Calculations on lutetium sesquiselenide (Lu2Se3) in P-3m1 with HSE06 yield a volume of 29.6 Å³/atom. Calculations on Ag2NaTa3O9 (silver sodium tantalum oxide) in P-3m1 with r2SCAN+D3(BJ)-ATM yield a calculated smallest direct gap of 2.743 eV. With PET-OMAD-S (machine-learned potential), we obtain for calcium trisulfide (CaS3) in P-42_1m a volume of 19.3 Å³/atom. With PET-OMAD-S (machine-learned potential), we obtain for MoIr5Al4 intermetallic in P4/mmm an elastic constant C44 of 155.7 GPa, a Poisson's ratio (Hill average) of 0.286, a longitudinal speed of sound in a polycrystal of 5.363 km/s, a transverse speed of sound in a polycrystal of 2.937 km/s and an elastic Debye temperature of 408.4 K. With PET-MAD-S 1.6 (machine-learned potential), we obtain for Ta2NbWO6 (tantalum niobium tungsten oxide) in R3 (remark: doubtful: the cell and its end members may not have kept one structure) an energy of mixing from Nb3WO6 and Ta3WO6 in the R3 structure of -14.71 meV/atom. Calculations on Fe4Ir intermetallic in I4/m (uniaxial [110] strain of +1%) with r2SCAN (remark: without LO-TO splitting) yield a highest zone-center phonon frequency of 300 cm-1. Calculations on VMoSi3Ge in Cm (+3% (100) biaxial strain) with r2SCAN yield a lattice constant a of 8.452 Å, a lattice constant b of 3.296 Å, a lattice constant c of 6.583 Å, a density of 5.966 g/cm³, a mean distance to the nearest neighbour of 2.574 Å and a shortest distance from V to its first shell of neighbours of 2.591 Å. Calculations on Mg3Sc2 intermetallic in R-3m with SevenNet-l3i5 (machine-learned potential) yield a formation energy of -0.02 eV/atom. With HLE17, we obtain for CaZnSi2N4 in I-4 (remark: doubtful) a hole mass (harmonic mean over directions) of 3.763 m_e. Calculations on RbKAuAs (rubidium potassium gold arsenide) in P2_1/m with rev-vdW-DF2 yield a volume of 31.1 Å³/atom. Calculations on BaSr3Hg4In4 in Pm with PBEsol yield a bulk modulus of 41 GPa. Calculations on CdZnS2 in P3m1 with WC yield a formation energy of -0.70 eV/atom. With vdW-DF3-opt2, we obtain for Au3Ge in Pm-3m a formation energy of 0.09 eV/atom. With r2SCAN, we obtain for triberyllium diphosphide (Be3P2) in P6_3/mmc a density of 2.163 g/cm³, a mean distance to the nearest neighbour of 2.146 Å, a lattice constant a of 3.598 Å, a lattice constant c of 12.18 Å and a mean distance from the P site to its first shell of neighbours of 2.191 Å. Experimentally, Be3P2 (α, Ia-3) has a density of 2.25 g/cm³. Calculations on InSnTe in R-3m with rVV10 yield a bulk modulus of 27 GPa. Calculations on BaAl2SiSe6 in P1 (+1.2% (010) biaxial strain) with r2SCANh yield a calculated smallest direct gap of 3.621 eV.